First-principles data

compound, symmetry, functional, atomic volume [A^3/atom]
Sc4IrAg, F-43m, DFT (r2SCAN), 20.8
rhombohedral Fe6Si, R-3m, DFT (r2SCAN), 11.5
monoclinic Ti3Bi, P2_1/m, DFT (r2SCAN), 18.9
Ta2Ga3Al, C2/m, DFT (r2SCAN), 17.0
triclinic Mg2ScCl6, P-1, r2SCAN+rVV10, 22.6
hexagonal AcHBr2, P6_3/mmc, r2SCAN+rVV10, 27.7
monoclinic Li4Ni3Mn3Te2O16, Cm, r2SCAN+U, 10.2
Rb2Pb2Ge2O7, P-3m1, DFT (r2SCAN), 18.6